DFT results

| formula | symmetry | case | functional | CO adsorption energy (RPA) [eV] |
|---|---|---|---|---|
| (100) rock-salt HfN surface | - | sites: 2 | RPA, on RPBE's structures | -0.79 |
| HfTi2Ru2Ir | P-3m1 | (11-20) surface, sites: 2 | RPA, on RPBE's structures | -1.84 |
| (001) Rh$_{6}$InAl$_{4}$Sn surface | Pmmm, #47 | sites: 2 | RPA, on RPBE's structures | -0.13 |
| (101) BiCuCl$_{4}$ surface | I4$_{1}$/a, #88 | sites: 1 | the study of adsorption in the RPA (on RPBE's orbitals and r2SCAN's structures) | -0.60 |
| (111) Ba$_{2}$PdGeSi$_{2}$ surface | Fmmm, #69 | - | RPA, on RPBE's structures | -0.73 |
| (001) Ca$_{4}$NiAu$_{7}$ surface | P1, #1 | sites: 2 | RPA, on RPBE's structures | -0.22 |
| Nb3Mo2Ge3C | P63/mcm | (10-10) surface, sites: 2 | RPA, on RPBE's structures | -1.26 |
| Nb2C | P-3m1 | (0001) surface, sites: 2 | RPA, on RPBE's structures | -2.17 |
| (0001) ZrRh$_{3}$Au$_{2}$ surface | R3m, #160 | - | RPA, on RPBE's structures | -1.99 |
| (100) Ni$_{3}$InSnS$_{2}$ surface | P2/m, #10 | - | RPA, on RPBE's structures | -1.31 |
| (11-20) TiRhZn surface | P-3m1, #164 | - | RPA, on RPBE's structures | -1.63 |
| (111) Ru$_{2}$GaGe surface | P4/mmm, #123 | sites: 2 | RPA, on RPBE's structures | -1.62 |
| (11-1) Ti$_{3}$WAl$_{2}$Si$_{6}$ surface | Cm, #8 | sites: 2 | RPA, on RPBE's structures | -1.24 |
| (100) rock-salt NbC surface | - | sites: 2 | RPA, on RPBE's structures | -0.55 |
| SmPd2Al3 | P6/mmm | (10-10) surface | RPA, on RPBE's structures | -0.84 |
| (001) ZrCo$_{2}$Si$_{2}$ surface | I4/mmm, #139 | sites: 2 | RPA, on RPBE's structures | -1.48 |
| TiMoGa6 | Cmmm | (110) surface, sites: 2 | RPA, on RPBE's structures | -1.61 |
| (010) ScTiRu$_{4}$Al$_{4}$ surface | Cmmm, #65 | sites: 2 | RPA, on RPBE's structures | -0.32 |
| (0001) Rh$_{6}$Pt$_{3}$Sn surface | R-3m, #166 | sites: 2 | RPA, on RPBE's structures | -0.83 |
| (111) PtGaAl surface | F-43m, #216 | sites: 2 | RPA, on RPBE's structures | -0.34 |
| (0001) Zr$_{7}$C$_{3}$Te$_{6}$ surface | P-31m, #162 | sites: 2 | RPA, on RPBE's structures | -1.20 |
| (110) chalcopyrite CuInS$_{2}$ surface | I-42d, #122 | sites: 1 | the study of adsorption in the RPA (on RPBE's orbitals and r2SCAN+rVV10's structures) | -0.42 |
| (111) NiPd$_{3}$Cu$_{2}$In$_{2}$ surface | Fmmm, #69 | sites: 2 | RPA, on RPBE's structures | -1.27 |
| (001) WPtAg surface | P4/nmm, #129 | sites: 2 | RPA, on RPBE's structures | -0.05 |
| (001) Nb$_{3}$Ir$_{5}$ surface | P4/mmm, #123 | - | RPA, on RPBE's structures | -2.20 |
| (100) rock-salt BaO surface | - | sites: 1 | RPA, on RPBE's structures | -0.38 |
| (001) TaNiPd$_{4}$Au$_{4}$ surface | Amm2, #38 | - | RPA, on RPBE's structures | -0.32 |
| NbMoAl6 | Cmmm | (011) surface, sites: 2 | RPA, on RPBE's structures | -1.75 |
| (110) ordered Hf$_{0.25}$Ti$_{0.75}$Ru surface | Im-3m, #229 | sites: 2 | RPA, on RPBE's structures | -1.87 |
| (10-14) CaTaN$_{2}$ surface | R-3m, #166 | sites: 2 | RPA, on RPBE's structures | -0.43 |
| (0001) Pt$_{3}$Au surface | R-3m, #166 | - | RPA, on RPBE's structures | -1.39 |
| (110) chalcopyrite AgAlS$_{2}$ surface | - | sites: 1 | RPA, on RPBE's structures | -0.36 |